First-principles data

Task: estimate the r2SCAN result for CuBeGaSe3 (Cm).
Answer: Frohlich coupling (hole) 0.65 and Frohlich coupling (electron) 0.23

Q: What does r2SCAN give for Al2SbAs (P-4m2)?
A: The Frohlich coupling (hole) is 0.18 and the Frohlich coupling (electron) is 0.13.

Task: estimate the r2SCAN result for Cs3NiF7 (P4/mbm) (remark: The zero-point shift is larger than 1.5 eV, far beyond any that we have tested, so it's doubtful; By 300 K the gap moves by over half of itself, which is too much for a theory of second order).
Answer: Frohlich coupling (hole) 16

Q: What does r2SCAN give for Ag2CdSiS4 (I-42m)?
A: The Frohlich coupling (hole) is 1.4 and the Frohlich coupling (electron) is 0.60.